Calculated properties

## Fe<sub>3</sub>RhN (Pm-3m, #221), -0.8% biaxial strain in the (111) plane
PBE results
remark: doubtful
mean atomic volume: 11.4 Å^3/atom

## SrCaRu<sub>2</sub>O<sub>6</sub> (Imm2, #44), +1% uniaxial strain along [100]
PBEsol results
lattice constant a: 5.514 Å
b lattice parameter: 7.685 Å
lattice constant c: 5.508 Å
mass density: 6.059 g/cc
nearest-neighbor distance averaged over all atoms: 2.052 Å
minimum first-shell distance around O: 1.962 Å